| compound | space group | system | theory | energy relative to the unstrained cell [meV/atom] | uniaxial stress, positive in tension [GPa] |
|---|---|---|---|---|---|
| BaAl2O4 | C2 | -3.6% uniaxial strain along [001] | PET-OMat-S (machine-learned potential) | 8.151 | -4.043 |